Computed values

With r2SCAN with semicore states, we obtain for an O atom (bonded to 1 In, 1 Ga and 2 Zn at 1.85 to 2.53 Å) in amorphous InGaZnO4 (defect-free, quenched sample 8) (remark: such values missed their lab check; a learned potential made the glass) a quadrupole coupling C_Q of ¹⁷O of -2.85 MHz.